Simulation summary

1. Sc4Ir3Ag [P4/mmm], neutral Ag vacancy, 32-atom cell: LDA (remark: doubtful) N(E) within ~0.4 eV of E_F 0.536 states/eV per atom
2. V2RhPd2 [I4/mmm], (110) slab, d_slab = 5.7 Å: r2SCAN+SOC work function 4.7 eV
3. Y2AgSe [Cmcm], (110) surface, 11.7 Å film: r2SCAN+SOC N(E) within ~0.2 eV of E_F 0.669 states/eV per atom
4. BaAg2Te2 [Pnma], (010) slab, d_slab = 9.2 Å: PBEsol average nearest-neighbor distance ⟨d_NN⟩ 2.858 Å, height difference between the highest and lowest nuclei in the film 8.001 Å, minimum nearest-neighbour distance 2.703 Å
5. TiPd9Al2 [P4/mmm], neutral Pd vacancy (site 2 of 4), 48 atoms per supercell: r2SCAN N(E) within ~0.4 eV of E_F 0.503 states/eV per atom
6. MoPt2-type WPt2, Zr-for-W substitution, 1 out of 9: r2SCAN lattice parameter a 2.792 Å, b-axis lattice constant 3.951 Å, lattice constant c 8.355 Å, average of the 12 shortest interatomic distances from the doping site 2.818 Å, relative change in mean atomic volume 1.269 %
7. Y2CoIn8 [Cmmm]: PBEsol N(E) within ~0.4 eV of E_F 0.406 states/eV per atom
8. ZrTi3CrC5 [R3m], neutral C vacancy (site 1 of 5), 40 atoms per supercell: r2SCAN (remark: doubtful: the cells may differ in a second way, such as a distortion that only some of them made, so their differences needn't come from the stated change) N(E) within ~0.4 eV of E_F 0.323 states/eV per atom
9. La8Sb5S3 [R-3m]: HSE06 calculated band gap 0.0 eV
10. La2Ru2Al [Immm], (100) slab, d_slab = 8.0 Å: r2SCAN N(E) within ~0.2 eV of E_F 0.538 states/eV per atom
11. KBr3 [R-3m], Se-for-Br substitution (2-fold site), 1 out of 24: r2SCAN total magnetic moment per cell 1 Bohr magnetons, highest spin moment of any atom 0.571 Bohr magnetons
12. SrLaAgZn [Pm]: PBEsol N(E) within ~0.4 eV of E_F 0.934 states/eV per atom, E_mix (ref. Sr2AgZn and La2AgZn, both Amm2) 28.94 meV atom⁻¹